optB88-vdW//rev-vdW-DF2 run on reaction Ir(C2H4)2(Cp)* → Ir(cyclo[CCHCHCHCH])(C2H4)2* + H* on Ir(211) precovered with 7.7 O per nm², surface cell area 1.82 nm² (remark: the same calculation in rev-vdW-DF2 missed its lab check on clean surfaces' barriers) finished: reaction barrier measured from the adsorbed reactant = 0.89 eV
r2SCAN run on Si dangling bond back-bonded to three O atoms near the SiO₂/Si(110) interface, 4.3 Å into the amorphous SiO2 from interface 2, total charge 0, reaction: Si• + NH3 → Si-NH2 + H (remark: one path at one site in one model; the bonds that change differ from those named; only H's modes are counted; not checked against measurements) finished: ZPE correction to the forward barrier (H) = -0.261 eV, zero-point energy correction to the forward activation energy, with deuterium = -0.185 eV, ZPVE correction to the reverse reaction barrier with H = 0.025 eV, zero-point correction to the reverse barrier with deuterium = 0.017 eV, reaction-energy shift from zero-point motion for ¹H = -0.286 eV, ΔE_ZPE (reaction, D) = -0.202 eV
r2SCAN run on Rh (Fm3̄m), free-standing [110] nanowire (d = 1.67 nm), periodic cell containing 43 atoms (remark: magnetic here, unlike the bulk, perhaps spuriously; functionals differ widely on its moments) finished: max. site magnetic moment = 0.81 μ_B, minimum local magnetic moment (negative if antiparallel to the largest) = -0.79 μ_B, net magnetic moment per 43-atom cell (sum of atomic moments) = 0.74 μ_B
HSE06 on r2SCAN geometries run on amorphous In-Zn oxide (In:Zn = 2:1), In atom (bonded to 6 O at 2.12 to 2.28 Å), defect-free, quenched sample 4 (remark: such values missed their lab check, which had only other elements; a learned potential made the glass) finished: quadrupole coupling constant C_Q of ¹¹⁵In = 142 MHz
ωB97M-V//ωB97X-D3(BJ) run on gas-phase ligand exchange via proton transfer InF₃ + (CH₃)₃CNH₂ → In((CH₃)₃CNH)F₂ + HF finished: ΔrH(298 K) = 17.4 kJ mol⁻¹, Gibbs free energy change for the reaction at 100 °C and 1 bar = 24.3 kJ mol⁻¹, Gibbs free energy change for the reaction at 200 °C and 1 bar = 26.8 kJ mol⁻¹, Gibbs free energy change for the reaction at 300 °C and 1 bar = 29.3 kJ mol⁻¹, Gibbs free energy change for the reaction at 400 °C and 1 bar = 31.8 kJ mol⁻¹
RPBE//rev-vdW-DF2 run on reaction Hf(N(CH3)2)(NH2)(Cp)* → Hf(NH2)(Cp)* + N(CH3)2* on Hf/N-terminated HfN(100) finished: reaction barrier measured from the adsorbed reactant = 1.09 eV
ωB97X-D3(BJ) run on gas-phase TiHI₃···BH₃ adduct formed prior to ligand exchange to TiH₂I₂ and BH₂I, singlet spin state finished: Mayer bond order for the additional inter-reactant H-B bond = 0.65, overall charge on the first reactant's atoms by Hirshfeld (stockholder) partitioning = 0.10 e
G0W0@ωB97X-D3(BJ)//ωB97X-D3(BJ) run on gaseous RuF4, name: ruthenium tetrafluoride (remark: not checked against measurements) finished: binding energy of the occupied level numbered 7 from the HOMO, degenerate sets counted once = 15.1 eV, binding energy of the occupied level numbered 8 from the HOMO, degenerate sets counted once = 15.5 eV, binding energy of the occupied level numbered 9 from the HOMO, degenerate sets counted once = 16.1 eV, binding energy of the occupied level numbered 10 from the HOMO, degenerate sets counted once = 16.1 eV, binding energy of the occupied level numbered 11 from the HOMO, degenerate sets counted once = 17.2 eV, binding energy of the occupied level numbered 12 from the HOMO, degenerate sets counted once = 17.2 eV
LDA run on wurtzite AlN with Si on 6.25% of the cation sites and compensating vacancies on 2.08% of the cation sites, (0001) film at -2% biaxial strain, one quasi-random Al44Si3N48 cell, uniform polarization reversal through the layered hexagonal structure (remark: not checked against measurements) finished: energy barrier for polarization reversal = 532.8 meV per formula unit, energy of the switched state referenced to the as-built state, dopants staying on the same sites = -0.2 meV per formula unit, c-axis spontaneous polarization, half the polarization change on switching = 148.0 μC/cm²
r2SCAN run on amorphous 1:1:2 indium-gallium-zinc oxide, Ga atom (with a share of the trapped electrons; neighbours O at 1.89, 1.91 and 1.92 Å; nearest metal Zn at 2.45 Å; 3.36 Å from the defect) at interstitial H (charge -1; as a hydroxyl; nearest metals Zn at 2.5 Å, Zn at 2.6 Å, Ga at 2.7 Å, In at 2.9 Å and Zn at 3.0 Å) (remark: such values missed their lab check; a learned potential made the glass; metals trap two of the electrons, and in HSE06 such forms are almost never as stable as charge +1; includes a lasting rearrangement of the glass) finished: ⁷¹Ga QCC (C_Q) = -20.6 MHz, electric field gradient asymmetry parameter = 0.35
r2SCAN run on nickel silicide (Ni₂Si) (Pnma), vacancy-assisted scandium migration, substitutional on the Ni site, paired with a Ni vacancy, b < a < c setting (remark: not checked against measurements) finished: solute–vacancy binding enthalpy at 0 K (positive when the pair is bound) = 0.42 eV
rev-vdW-DF2//r2SCAN+rVV10 run on Si2Cl6 adsorbed on Ge(100)-(2×1), with one H on each dimer atom, coverage 0.78 per nm², intact (remark: not checked against measurements) finished: electronic adsorption energy ΔE_ads, exothermic negative = -0.44 eV
PBEsol on HSE06 geometries run on alpha-GaN, technetium-on-gallium substitution, charge +2, spin 1, about C3v symmetry, nucleus: Ga with 4 N at 1.93 to 2.03 Å, 3.26 Å from the atom with the most spin, mean of 3 alike finished: nuclear quadrupole coupling constant (NQCC) of gallium-69 = 26.2 MHz, spin-up minus spin-down electron count in the atom's Voronoi cell = 0.015 electrons
r2SCAN+rVV10 run on F-terminated wurtzite ZnO(101̄0) with 11.9 F/nm², ligand transfer F* + SiH4 → H* + SiH3F, which hands H to a top Zn atom (originally bonded to 4 F and 1 O), 1.34 nm² surface cell (remark: the surface is metastable, as it has a lower form) finished: H-Zn separation at the saddle point (bond formed in the reaction) = 1.66 Å, Si-F separation at the saddle point (bond formed in the reaction) = 1.84 Å, r(Si-H) at the TS, bond broken = 1.71 Å, r(F-Zn) at the TS, bond broken = 2.50 Å, ω_imag at the TS, lower bound on its absolute value = 117 cm^-1
r2SCAN+rVV10 with HSE06 band edges run on cristobalite-like GeSe₂ (I4̄2d), cobalt substitutional on germanium (Co_Ge), growth conditions chosen to minimise the dopant's formation energy, chemical potentials of -0.5 eV (Co) and -0.27 eV (Ge) referenced to the elements (remark: not checked against measurements) finished: formation energy at the VBM for charge state +1 = 1.37 eV, formation energy at the VBM for charge state 0 = 1.59 eV, formation energy at the VBM for charge state -1 = 2.40 eV, formation energy at the VBM for charge state -2 = 3.91 eV, formation energy at the VBM for charge state -3 = 6.66 eV, defect formation energy at mid-gap = 1.21 eV
r2SCAN run on a-GaZnO (Ga:Zn = 2:1), O atom (neighbours Ga at 1.88 Å (which has 4 O), Ga at 1.91 Å (4 O), Zn at 1.93 Å (3 O); 2.98 Å from the defect) at an O vacancy (charge +2; the missing O was bonded to 2 Ga and 1 Zn; nearest metals Zn at 2.6 Å, Zn at 3.0 Å, Ga at 3.1 Å, Ga at 3.2 Å and Ga at 3.6 Å) (remark: not checked against measurements; a learned potential made the glass; without the cell's charged background, about 0.2 eV higher per unit of positive charge; with the core hole its sign may differ) finished: initial-state O 1s core-level binding energy shift relative to the O average in the defect-free film = 0.96 eV, O 1s binding energy shift without final-state effects, relative to the same atom in the absence of the defect = 0.69 eV
dielectric-dependent r2SCAN hybrid on r2SCAN geometries run on gallium phosphide (GaP) (F4̄3m), substitutional Cu on the Ga site at the P core of the Lomer edge dislocation, Burgers vector 1/2⟨110⟩, line along ⟨110⟩, glide plane (001), core structure: 5/7 ring, one defect per 15.4 Å of line (remark: the same calculation in r2SCAN missed its lab check in Si; includes the potential of a charged line, which depends on the cell; the crystal between the cell's cores is strongly sheared) finished: defect–dislocation interaction energy at defect charge q = -2, with attraction counted as positive = 1.35 eV
binary-encounter-Bethe (BEB) theory on G0W0 levels//ωB97X-D3(BJ) run on gaseous SbO2(OH), name: hydroxodioxoantimony (remark: this method missed its lab check) finished: peak electron-impact TICS = 8.91 Å²
r2SCAN run on amorphous 1:3:2 indium-gallium-zinc oxide, Ga atom (bonded to 4 O; 3.49 Å from the defect) at an O vacancy (charge 0; the missing O was bonded to 2 Ga and 2 Zn; nearest metals Zn at 1.5 Å, Ga at 1.5 Å, Zn at 2.3 Å, Ga at 2.3 Å and Ga at 3.5 Å) (remark: not checked against measurements; a learned potential made the glass; with the core hole its sign may differ) finished: initial-state Ga 1s core-level binding energy shift relative to the Ga average in the defect-free film = 0.28 eV, Ga 1s binding energy shift without final-state effects, relative to the same atom in the absence of the defect = 0.06 eV
PBEsol ΔSCF on HSE06 geometries run on HfO₂/SiO₂/strained-Si₀.₇₅Ge₀.₂₅(001) stack (Si in-plane lattice parameter), Si atom (bonded to 3 Si at 2.36 to 2.38 Å and 1 Ge at 2.42 Å; 5.6 Å from the defect's centre; 1.7 Å into the Si0.75Ge0.25 from the Si0.75Ge0.25/SiO2 interface at the channel's upper face) at interstitial H (charge 0; spin moment 1 μB; 1.4 Å into the amorphous SiO2 from the Si0.75Ge0.25/SiO2 interface at the channel's upper face) in a stack (remark: atoms' shifts narrowly missed their lab check; one small model of the interface; the alloy is an ordered stand-in; the frozen core made Si's shifts 12% too large in test molecules) finished: initial-state contribution to the Si 2p core-level shift relative to the mean line position inside defect-free Si₀.₇₅Ge₀.₂₅ = -0.18 eV, core-hole relaxation part of the Si 2p chemical shift with respect to the mean line inside the defect-free Si₀.₇₅Ge₀.₂₅ = 0.09 eV
HSE06 on r2SCAN geometries run on amorphous Ga-Zn oxide (Ga:Zn = 1:5), O atom (bonded to 4 Zn at 1.85 to 2.06 Å), defect-free, quenched sample 3 (remark: such values missed their lab check; a learned potential made the glass) finished: nuclear quadrupole coupling constant C_Q of ¹⁷O = 1.93 MHz
rev-vdW-DF2 run on cyclo[CH2CH2CH2CH2CH2CH2] adsorbed on Si/Ti-terminated Ti5Si3(0001) (remark: the program warned about an electronic state) finished: adsorption-induced change in zero-point energy = -0.05 eV, q_ads (Bader) = -0.04 e, work function change upon adsorption at one adsorbate per 1.44 nm² = -0.61 eV, highest-frequency harmonic mode of the adsorbate = 2982 cm^-1
harmonic transition-state theory on optB88-vdW//rev-vdW-DF2 run on dissociation of adsorbed N₂ into 2 adsorbed N on Si-terminated CoSi₂(111) precovered with Si at 16.1 atoms/nm², surface cell area 1.12 nm² (remark: the same calculation in rev-vdW-DF2 missed its lab check on clean surfaces' barriers; the surface itself rearranges; the products may have a lower form, or attract) finished: log10 of the reverse rate coefficient in s⁻¹ per surface site at 300 °C, for unit coverages of the reacting species = 1.9
r2SCAN run on a-GaZnO (Ga:Zn = 1:2), O atom (bonded to 2 Ga and 1 Zn at 1.84 to 2.02 Å), sample 7, generated by quenching, no defect introduced (remark: such values missed their lab check; a learned potential made the glass) finished: nuclear quadrupole coupling constant C_Q of ¹⁷O = 4.62 MHz, electric field gradient asymmetry parameter = 0.83